{"compound": "model of the nitrided Si(001)–SiO2 interface", "system": "regular Si-Si bond with added H (charge +1; 1.2 Å into the Si from the interface; nearest its centre are H at 0.1 Å, Si at 1.7 Å and Si at 1.7 Å) in a stack", "method": "PBEsol on HSE06 geometries", "remark": "atoms' shifts narrowly missed their lab check; one small model of the interface", "defect-induced Si 2p BE shift without final-state effects (one atom 1.7 Å from the defect center, lower signed value of the 2 site types there) [eV]": 0.82, "initial-state Si 2p core-level shift (CLS) in binding energy due to the defect for a single atom at 1.7 Å from its centre (higher in value of 2 inequivalent sites there) [eV]": 0.96, "initial-state N 1s BE with the defect minus that without it, for one atom 2.6 Å from the defect center [eV]": 0.58, "initial-state O 1s BE with the defect minus that without it, for one atom 2.7 Å from the defect center [eV]": 0.67, "initial-state O 1s BE with the defect minus that without it, for one atom 2.9 Å from the defect center [eV]": 0.54, "mean initial-state Si 2p core-electron binding energy shift (ΔCEBE) induced by the defect on 4 atoms lying 3.0 Å from its centre [eV]": 0.47}
{"compound": "SiO2/4H-SiC (polar faces, model 2)", "system": "Si dangling bond (backed by three C) (charge -1; 0.5 Å into the 4H-SiC from the interface at the Si face (0001) of 4H-SiC; nearest its centre are Si at 0.0 Å, C at 2.0 Å and C at 2.0 Å) in a stack", "method": "PBEsol on HSE06 geometries", "remark": "atoms' shifts narrowly missed their lab check; one small model of the interface", "initial-state Si 2p BE with the defect minus that without it, for one atom 0.0 Å from the defect center [eV]": -1.32, "defect-induced C 1s BE shift without final-state effects (one atom 2.0 Å from the defect center, lower signed value of the 2 site types there) [eV]": -0.73, "defect-induced C 1s core-level binding energy shift (initial-state approximation, mean of 2 atoms at 2.0 Å from the defect centre, higher-valued of 2 groups there) [eV]": -0.63, "mean initial-state Si 2p core-electron binding energy shift (ΔCEBE) induced by the defect on 2 atoms lying 3.0 Å from its centre [eV]": -0.53, "defect-induced Si 2p XPS binding energy shift in the initial-state approximation, averaged over the 3 atoms forming the lower-valued of 2 sets located 3.1 Å from the center of the defect [eV]": -0.50, "initial-state Si 2p core-level shift (CLS) in binding energy due to the defect for a single atom at 3.1 Å from its centre (higher in value of 2 inequivalent sites there) [eV]": -0.46}
{"compound": "HfO2/SiO2 (IL)/Si(001)", "system": "interstitial H (charge -1; 0.4 Å into the Si from the Si/SiO2 interface at the channel's upper face; nearest its centre are H at 0.0 Å, Si at 1.6 Å and O at 2.3 Å) in a stack", "method": "PBEsol on HSE06 geometries", "remark": "atoms' shifts narrowly missed their lab check; one small model of the interface", "initial-state Si 2p BE with the defect minus that without it, for one atom 1.6 Å from the defect center [eV]": -0.97, "initial-state O 1s BE with the defect minus that without it, for one atom 2.3 Å from the defect center [eV]": -1.08, "initial-state O 1s BE with the defect minus that without it, for one atom 2.6 Å from the defect center [eV]": -0.39, "defect-induced Si 2p BE shift without final-state effects (one atom 2.7 Å from the defect center, lower signed value of the 2 site types there) [eV]": -0.79, "initial-state Si 2p core-level shift (CLS) in binding energy due to the defect for a single atom at 2.7 Å from its centre (higher in value of 2 inequivalent sites there) [eV]": -0.23, "initial-state Si 2p BE with the defect minus that without it, for one atom 2.8 Å from the defect center [eV]": -0.58}